Simulation summary

LAK on r2SCAN geometries run on low-density a-InGaZnO4 (ρ = 5.53 g/cm³), Ga atom (bonded to 4 O; 3.93 Å from the defect) at an O vacancy holding two H (charge 0; as two H on metals; the missing O was bonded to 1 Ga and 2 Zn; nearest metals Zn at 1.7 Å, Ga at 2.2 Å, Zn at 2.6 Å, Zn at 3.3 Å and Ga at 3.7 Å) (remark: such values missed their lab check; a learned potential made the glass; includes a lasting rearrangement of the glass) finished: ⁷¹Ga quadrupolar coupling constant C_Q = -18.7 MHz